{"formula": "LuAg2GaS4", "sg": "I-4", "xc": "HSE12s", "K0 [GPa]": 57}
{"formula": "Mn3W3Si2", "sg": "R32", "xc": "DFT-r2SCAN", "K0 [GPa]": 286}
{"formula": "TiAl3-type TaPt3", "xc": "DFT-PBEsol", "K0 [GPa]": 295}
{"formula": "Zr3ON", "sg": "R-3", "xc": "SevenNet-l3i5 (machine-learned potential)", "K0 [GPa]": 215}
{"formula": "ScRhFeCd", "sg": "F-43m", "xc": "DFT-PBEsol", "K0 [GPa]": 130}
{"formula": "zinc-blende ZnS", "sg": "F-43m", "xc": "AFQMC", "K0 [GPa]": 85, "lab value": "bulk modulus = 77.1 GPa (sphalerite, 298 K, adiabatic)"}
{"formula": "ordered La3AsSb0.5P0.5Bi", "sg": "C2/m", "xc": "DFT-PBEsol", "K0 [GPa]": 62}
{"formula": "HfSn3Zr4O2", "sg": "Fmmm", "xc": "MACE-MPA-0 (machine-learned potential)", "K0 [GPa]": 94}